a Ga dangling bond (backed by three N) with Mg in place of the Ga near the interface of SiO2 on the polar faces of Al0.25Ga0.75N, 0.6 Å into the Al0.25Ga0.75N from interface 1, the metal face, (0001), of Al0.25Ga0.75N against SiO2
functional: DFT (r2SCAN)
remark: one site in one model; not checked against measurements
passivation reaction energy (negative if exothermic) exchanging atoms with hcp Mg and α-Ga (Fermi level at mid-gap of Al0.25Ga0.75N): -1.09 eV

Ga dangling bond (backed by two As and one O) with Mg in place of the Ga near the interface of Al2O3 on cation-terminated In0.5Ga0.5As(001), depth 0.4 Å in In0.5Ga0.5As from interface 1, upper cation-terminated In0.5Ga0.5As(001)/Al2O3 interface
functional: DFT (r2SCAN)
remark: one site in one model; not checked against measurements
passivation reaction energy (negative if exothermic) exchanging atoms with hcp Mg and α-Ga (Fermi level at mid-gap of In0.5Ga0.5As): -1.49 eV